First-principles data

## Ti2PtGa in P4/mmm, No. 123
r2SCAN meta-GGA results
bulk modulus B_0: 161 GPa

## In5Ga2 in P-1, No. 2
r2SCAN meta-GGA results
principal EFG component V_zz at the Ga site: 2.72 ×10²¹ V/m²
EFG asymmetry parameter η at the Ga site: 0.83
absolute value of the nuclear quadrupole coupling constant of gallium: 11.2 MHz
highest ν_NQR(Ga): 6.24 MHz

## SrMgAgGa2 in Imm2, No. 44
r2SCAN meta-GGA results
free-carrier plasma energy without interband screening: 5.10 eV
minimum unscreened plasma energy over polarizations: 4.71 eV
lowest bulk plasmon energy: 11.57 eV
α_s (opaque sample): 40 %
visible light transmission (VLT) through a 10 nm film: 19 %
width of the hyperbolic region: 0.00 eV

## Y6NiIn2 in P-62m, No. 189
r2SCAN meta-GGA results
maximum ρλ over the transport axes: 59.9 ×10⁻¹⁶ Ω m²
transport spin polarization: 9 %

## Rb3LaPm2Te6 in C2/m, No. 12
r²SCAN+rVV10 results
electron effective mass along [010]: 0.46 m₀
electron effective mass m_e* along the a direction: 0.47 m₀
m_e* (⊥ ab): 0.71 m₀

## dhcp palladium
r2SCAN meta-GGA results
free-carrier plasma energy without interband screening: 6.07 eV
minimum unscreened plasma energy over polarizations: 5.38 eV
lowest bulk plasmon energy: 7.89 eV
plasmonic figure of merit −ε′/ε″ at 633 nm: 0.71
α_s (opaque sample): 26 %
visible light transmission (VLT) through a 10 nm film: 21 %
observed: Pd (Fm-3m): plasma energy = 6.5 eV (crystalline, Drude range up to 0.16 eV, damping 0.16 eV, optical)

## Cs3InCl4 in Cmcm, No. 63
r²SCAN+rVV10 results
energy above hull (E_hull): 34 meV per atom
cohesion energy: 3.28 eV/atom
crystallographic density D_x: 4.05 g/cc

## Cs2CuMnBr6 in P4/nmm, No. 129
r²SCAN+U+rVV10 results
energy above hull (E_hull): 21 meV per atom
crystallographic density D_x: 4.79 g/cc

## C8H7N3O4 in P-1, No. 2
r²SCAN+rVV10 results
E(VB) − E(VB−1): 0.23 eV

## AcPa2O6 in P-3m1, No. 164
r2SCAN meta-GGA results
computed band gap: 0.00 eV

## Y3Pd3Al8 in C2/m, No. 12
r2SCAN meta-GGA results
free-carrier plasma energy without interband screening: 3.14 eV
minimum unscreened plasma energy over polarizations: 2.63 eV
lowest bulk plasmon energy: 15.07 eV
plasmonic figure of merit −ε′/ε″ at 633 nm: 0.17
α_s (opaque sample): 40 %
visible light transmission (VLT) through a 10 nm film: 23 %

## Y2Pd2Cu15 in R-3m, No. 166
r2SCAN meta-GGA results
absorptive part of the interband relative permittivity at 3 eV: 11
absorptive part of the interband relative permittivity at 5 eV: 4.6